Computed values

| compound | space group | system | theory | remark | result |
|---|---|---|---|---|---|
| trigonal SnGe11 | P31m, No. 157 | neutral germanium vacancy defect (site 3 of 5), 36-atom cell, Ge-rich growth conditions | HSE06 | doubtful: it includes the strain energy of another functional's geometry | energy of formation 2.53 eV |
| monoclinic Pt2Pd4In | C2/m, No. 12 | - | r2SCAN | - | average volume per atom 15.6 Å³/atom |
| tetragonal Ca2Ir2GaSi | P4mm, No. 99 | neutral antisite silicon on the gallium sublattice, 24 atoms per supercell | HSE06 | - | density of electronic states g(E) within roughly 0.4 eV on either side of the Fermi level 0.344 states/eV per atom |
| monoclinic Mo2PtPd6(100) | C2/m, No. 12 | film 11.0 angstroms in thickness | WC | - | density of electronic states g(E) within roughly 0.2 eV on either side of the Fermi level 0.889 states/eV per atom |
| rhombohedral Ga7PAs6 | R3m, No. 160 | - | SCAN+rVV10 | - | calculated largest Eg near the Fermi energy 0.813 eV; calculated HOMO-LUMO energy gap ΔEHL 0.813 eV |
| orthorhombic VAlF5 | Immm, No. 71 | - | GAM | - | highest spin magnetic moment among all atomic sites 2.736 Bohr magnetons |
| tetragonal BaTb2PdO5(101) | P4/mbm, No. 127 | film 4.3 angstroms in thickness | PBEsol | - | electron affinity (EA) 3.32 eV |
| chalcopyrite CuBSe2 | I-42d | Cl substituting for Se, 1 in 16 | r2SCAN | - | a-axis length 5.297 Å; c-axis length 9.770 Å; lattice volume change on a per-atom basis 1.364 % |